First-principles data

formula; space group; system; theory; remark; result; experiment
C1 Si2 Sn1; R3m; neutral vacancy on the tin sublattice, 28-atom supercell; DFT-HSE06; doubtful: the moment doesn't fit the electron count, so bands are partly filled on this k-mesh; "calculated largest E_g near the Fermi energy 0.268 eV; calculated gap between the highest occupied and lowest unoccupied levels 0.000 eV; total magnetic moment per cell 2.995 μB; largest atomic spin magnetic moment 0.365 μB"; -
LiPF6; R-3; neutral F vacancy, under +3% of biaxial strain in the (0001) plane (on the ordered crystal's own axes), 32-atom cell; DFT-PBEsol; -; "calculated largest E_g near the Fermi energy 3.526 eV; calculated gap between the highest occupied and lowest unoccupied levels 1.621 eV"; -
Hf1 Mg4 N4; P-43m; -; DFT-HSE06; -; "calculated largest E_g near the Fermi energy 3.560 eV; calculated gap between the highest occupied and lowest unoccupied levels 3.560 eV"; -
Ge1 Sc4 Te7; P-3m1; neutral vacancy on the tellurium sublattice (site 3 of 4), 36-atom supercell; DFT (LDA); doubtful: the moment doesn't fit the electron count, so bands are partly filled on this k-mesh; "calculated largest E_g near the Fermi energy 0.275 eV; calculated gap between the highest occupied and lowest unoccupied levels 0.000 eV"; -
alpha-cristobalite SiO2; P41212; substitutional boron impurity at the silicon site, substitution level 1/8; DFT (LDA); -; "calculated largest E_g near the Fermi energy 5.429 eV; calculated gap between the highest occupied and lowest unoccupied levels 0.126 eV"; undoped SiO2 (phase not stated): band gap = 9.0 eV (indirect)
Cd1 O3 Zn2; P63mc; substitutional sulfur impurity at the oxygen site (next to 4 Zn), substitution level 1/18; HSE06@PBE; -; "calculated largest E_g near the Fermi energy 1.587 eV; calculated gap between the highest occupied and lowest unoccupied levels 1.587 eV"; -
AlInN2; R3m; C substituting for N (next to 3 Al and 1 In), 25% C; DFT-PBE; -; "calculated largest E_g near the Fermi energy 0.390 eV; calculated gap between the highest occupied and lowest unoccupied levels 0.000 eV"; Al0.5In0.5N (alloy, wurtzite, P63mc): optical gap = 2.56 eV (film, sputtered on sapphire, degenerate n-type 10^20-10^21 cm-3, Burstein-Moss shifted)
Al3 Ga2 Sb5; Cm; -; HSE06@PBE; -; "calculated largest E_g near the Fermi energy 1.313 eV; calculated gap between the highest occupied and lowest unoccupied levels 1.313 eV"; -